First-principles data

tetragonal RbSrUO$_4$ in I4mm | r2SCAN+U | volume 17.9 Å³ per atom
Y4SiPTe2 in P2/m | r2SCAN+rVV10 | band centre from the Fermi level (filled shells, Te 5s) -12.23 eV | electrons per atom (filled shells, Te 5p) 4.6 | band centre from the Fermi level (filled shells, Te 5p) -3.86 eV
tetragonal Mg$_5$Pd in P4/mmm | r²SCAN | resistivity times mean free path along worst axis 13.5 ×10⁻¹⁶ Ω m²
tetragonal Lu$_3$Ru$_2$Hg in P4/mmm | r²SCAN | reflectance (450 nm) 42 % | reflectance (550 nm) 45 % | reflectance (633 nm) 48 % | reflectance (650 nm) 49 %
tetragonal FeNi$_4$ in I4/m | r²SCAN (remark: metallic, and in good metals electrons carry most of the heat) | electronic thermal conductivity by Wiedemann Franz at 300 K (PBEsol) 320 W/(m K) | bulk over shear modulus 2.24 | longitudinal sound speed 6.12 km/s | transverse sound speed 3.24 km/s | mean sound speed 3.62 km/s | Debye temperature 488 K | minimum lattice thermal conductivity 1.4 W/(m K)
Ti2TaGaC2 in P63/mmc | r²SCAN | unscreened plasma energy of free electrons 3.18 eV | least unscreened plasma energy over polarisations 3.06 eV | lowest plasmon 18.31 eV | sunlight absorbed by an opaque piece 45 % | daylight through a 10 nm film 24 % | width of hyperbolic range 0.00 eV
tetragonal ScZrAsP in P4/mmm | r²SCAN | band centre from the Fermi level (filled shells, As 4p) -3.54 eV | electrons per atom (filled shells, P 3p) 3.9 | band centre from the Fermi level (filled shells, P 3p) -3.82 eV
monoclinic Am$_2$O$_2$Br in C2/m | r²SCAN | volume 21.0 Å³ per atom